Task: estimate the PBEsol + Boltzmann transport with a constant mean free path result for barium antimonide (BaSb2) [P2_1/m] (DFT-r2SCAN optimised structure, b_0 < a_0 < c_0) (remark: the same calculation in r2SCAN missed its lab check; without dispersion, so weakly bound layers or chains may lie too far apart).
Answer: apparent carrier concentration from the magnitude of the mean Hall coefficient at 295 K 0.165 ×10²² cm⁻³ and μ_H(295 K) per nm of mean free path 2.80 cm²/Vs

Q: What does PBEsol + Boltzmann transport with a constant mean free path give for strontium zinc germanide (SrZn2Ge2) [I4/mmm] (r²SCAN geometry) (remark: the same calculation in r2SCAN missed its lab check)?
A: The apparent carrier concentration from the magnitude of the mean Hall coefficient at 295 K is 1.68 ×10²² cm⁻³ and the μ_H(295 K) per nm of mean free path is 1.51 cm²/Vs.

Q: What does LAK + Boltzmann transport with a constant mean free path give for Ca5Au4 [P21/c] (r2SCAN structure, axes c < a < b) (remark: the same calculation in r2SCAN missed its lab check)?
A: The apparent carrier concentration from the magnitude of the mean Hall coefficient at 295 K is 2.82 ×10²² cm⁻³ and the μ_H(295 K) per nm of mean free path is 0.858 cm²/Vs.

Q: What does LAK + Boltzmann transport with a constant mean free path give for YRh2B2C [I4/mmm] (r²SCAN geometry) (remark: the same calculation in r2SCAN missed its lab check)?
A: The apparent carrier concentration from the magnitude of the mean Hall coefficient at 295 K is 2.38 ×10²² cm⁻³ and the μ_H(295 K) per nm of mean free path is 1.89 cm²/Vs.

Task: estimate the HSE06 + Boltzmann transport with a constant mean free path result for NiTe (nickel monotelluride) [R-3m] (r²SCAN geometry) (remark: the same calculation in r2SCAN missed its lab check; without dispersion, so weakly bound layers or chains may lie too far apart).
Answer: apparent carrier concentration from the magnitude of the mean Hall coefficient at 295 K 3.37 ×10²² cm⁻³ and μ_H(295 K) per nm of mean free path 1.61 cm²/Vs

Task: estimate the r2SCAN + Boltzmann transport with a constant mean free path result for OsO2 [Pa-3] (r2SCAN structure) (remark: this method missed its lab check).
Answer: apparent carrier concentration from the magnitude of the mean Hall coefficient at 295 K 1.08 ×10²² cm⁻³ and μ_H(295 K) per nm of mean free path 3.90 cm²/Vs

Q: What does HSE06 + Boltzmann transport with a constant mean free path give for B2 YCd [Pm-3m] (r²SCAN geometry) (remark: the same calculation in r2SCAN missed its lab check)?
A: The apparent carrier concentration from the magnitude of the mean Hall coefficient at 295 K is 3.86 ×10²² cm⁻³ and the μ_H(295 K) per nm of mean free path is 1.24 cm²/Vs.

Task: estimate the PBEsol + Boltzmann transport with a constant mean free path result for lanthanum nickel phosphide (LaNiP) [P6_3/mmc] (r²SCAN geometry) (remark: the same calculation in r2SCAN missed its lab check; so anisotropic that a polycrystal's value can lie far from the mean).
Answer: apparent carrier concentration from the magnitude of the mean Hall coefficient at 295 K 6.35 ×10²² cm⁻³ and μ_H(295 K) per nm of mean free path 0.389 cm²/Vs